{"compound": "Na2PtI6", "space_group": "R-3, No. 148", "method": "r²SCAN+D3(BJ)", "remark": "without LO-TO splitting", "highest Γ-point phonon frequency [1/cm]": 178}
{"compound": "NaLuRuH6", "space_group": "F-43m", "method": "DFT (PBEsol)", "remark": "without LO-TO splitting", "highest Γ-point phonon frequency [1/cm]": 1867}
{"compound": "Sc2ZnIn", "space_group": "P4/mmm", "system": "+6.75% shear strain between [100] and [001]", "method": "DFT (PBEsol)", "remark": "without LO-TO splitting", "highest Γ-point phonon frequency [1/cm]": 231}
{"compound": "ordered ZrPtSe3.5Te0.5", "space_group": "P3m1, No. 156", "system": "uniaxial strain ∥ [1-100]: +1%", "method": "rVV10", "remark": "without LO-TO splitting", "highest Γ-point phonon frequency [1/cm]": 239}